Computed values

| formula | space group | method | result |
|---|---|---|---|
| Sr3AlO | Pm-3m, cubic | r2SCAN+rVV10 | relative change in magnetic moment per unit volumetric strain, (dM/M)/(dV/V) 0.43; bulk modulus B 44.4 GPa |
| Bi4O5I2 | P21 | r2SCAN | electron band mass 0.68 m₀ |
| BaAg6Ga2 | P4/mmm, tetragonal | r2SCAN | bulk modulus 67 GPa |
| Y3Ru4Ge13 | Pm-3n | r2SCAN | formation energy per atom -0.42 eV per atom |